DFT results

Within optB88-vdW, a Mn-for-Cr substitution (MnCr) in cubic CrFrN2 [Fd-3m, #227] (1 in 8) (remark: doubtful: it includes the strain energy of another functional's geometry) is found to have a ΔE_sub of 0.6 eV. Within r2SCAN+SOC, a Pb-for-Pt substitution (PbPt) in hexagonal Pt2Si3 [P63/mmc, #194] (1 in 12) is found to have a ΔE_sub of 4.3 eV. Within PET-OMat-S (machine-learned potential), a Hf-for-Sc substitution (HfSc) (site 1 of 2) in triclinic C4CuSc8 [P-1, #2] (1 in 16) is found to have a ΔE_sub of -0.2 eV. Within r2SCAN+SOC, Cd substituting for Ga in V4GaC2 [Cmcm] (1 in 6) is found to have a ΔE_sub of 1.9 eV.